## Hf3Rh2In3 [P-62m]
r2SCAN, for its lowest face results
E_surf: 1.53 J/m2
Φ: 4.16 eV

## TaNiSi [Pnma]
r2SCAN, for its lowest face results
E_surf: 2.40 J/m2
Φ: 4.63 eV

## rock-salt LaO
r2SCAN, for its lowest face results
E_surf: 0.85 J/m2
Φ: 2.47 eV